Calculated properties

Q: What does PBEsol+U+V (U and V by linear response) give for MgMo2O4 in Fd-3m (element: Mo)?
A: The largest moment of an atom by PBEsol+U+V is 1.73 μB.

Task: estimate the r2SCAN meta-GGA result for a (201) slab of WSi in P213.
Answer: surface energy 2.53 J/m2

Task: estimate the r2SCAN meta-GGA result for Mn13Ge2 in C2/m.
Answer: formation energy -0.07 eV/atom

Q: What does r2SCAN meta-GGA give for Zr4PtGa in I422?
A: The density is 8.60 g/cm³, the energy above competing phases is 24 meV/atom, the cohesive energy is 5.87 eV/atom and the states at Fermi level is 0.90 per eV per atom.

Q: What does r2SCAN+U give for TmMn2O5 in Pbam?
A: The shear modulus is 94 GPa and the Young's modulus is 241 GPa.

Task: estimate the r2SCAN meta-GGA result for neutral V(S) in SrAs2S4 in P1.
Answer: change of the net moment by a vacancy 0.00 μB

Q: What does r2SCAN meta-GGA give for PbAuO2 in P-1?
A: The distance from the electrons' edge to the other spin's is 0.00 eV, the electrons' distance to the next band at their edge is 2.76 eV, the holes' least distance to the next band, among the states near their edge is 0.86 eV, the hole mass in the lightest direction is 0.35 mₑ, the hole mass in the heaviest direction is 2.49 mₑ and the distance from the holes' edge to the other spin's is 0.00 eV.

Q: What does r2SCAN+U give for 3R-CuFeO2?
A: The density is 5.48 g/cm³ and the energy above competing phases is 7 meV/atom.
In the lab, it shows a density of 5.41 g/cm³ (delafossite).